{"formula": "Ho3GaS6", "sg": "Cmc21, no. 36", "xc": "r²SCAN", "ε(0)": 13}
{"formula": "Pb2SmAl3O8", "sg": "Pn-3m, no. 224", "xc": "r²SCAN", "ε(0)": 15}